First-principles data

| Formula | Space group | Case | Functional | Remark | Result |
|---|---|---|---|---|---|
| B1 Br1 Mg2 N2 | C2/c, #15 | - | DFT-HSE06 | - | V/N 15.5 Å³ per atom |
| Fe5 Ni1 | P4/mmm, #123 | uniaxially strained by -1.5% along [001] | DFT-r2SCAN | not the ground state | unit cell dimension a 2.487 Å; cell length c 11.35 Å; mass density 7.994 g/cm³; average nearest-neighbour interatomic distance 2.487 Å; distance from nickel to the closest atom in its first coordination shell 2.487 Å; longest Ni–neighbour distance in the first coordination sphere 2.489 Å |